Computed values

[rev-vdW-DF2] BBB/Ir(111): shortest interfacial B–Ir bond, adsorbate B to surface Ir = 2.00 angstrom, B-B bond length of the adsorbed species = 1.69 angstrom